Calculated properties

PBEsol run on BaAg2Te2 in Pnma finished: heat of formation = -0.8 eV atom⁻¹